Ag₅Pb₂O₆ (P3̄1m, no. 162), [0001]–[112̄0] shear strain: +6.75% / TPSS / electronic density of states near the Fermi level (within about 0.4 eV): 0.102 states/eV per atom
Ta₃Nb₂VN₆ (P6̄, no. 174), uniaxial strain ∥ [0001]: -1% / DFT-PBEsol / electronic density of states near the Fermi level (within about 0.4 eV): 0.157 states/eV per atom / E_strained − E_unstrained: 2.119 meV atom⁻¹ / uniaxial stress σ (positive in tension): -6.339 GPa
ordered FeTa₂S₂.₅Se₂.₅ (Cm, no. 8), spin polarisation off / DFT-PBE / electronic density of states near the Fermi level (within about 0.4 eV): 0.411 states/eV per atom
WRe₂SnTe₈ (Pm, no. 6), at 8 GPa / DFT (LDA) / electronic density of states near the Fermi level (within about 0.4 eV): 0.531 states/eV per atom
FeCo₆Pt₇ (P4/mmm, no. 123) / DFT (r2SCAN) / electronic density of states near the Fermi level (within about 0.4 eV): 0.809 states/eV per atom / spin polarisation of the electronic states near the Fermi level: -62.64 % / maximum local spin moment: 3.283 μ_B
Sn₃As₄ (P6₃/m, no. 176) / DFT-PBE / electronic density of states near the Fermi level (within about 0.4 eV): 0.288 states/eV per atom
AuGaPAs (Pm, no. 6) / optB88-vdW / electronic density of states near the Fermi level (within about 0.4 eV): 0.390 states/eV per atom
RuPtCu₂Al₈ (C2, no. 5), +1% isotropic strain within the (001) plane / DFT-PBEsol / electronic density of states near the Fermi level (within about 0.4 eV): 0.453 states/eV per atom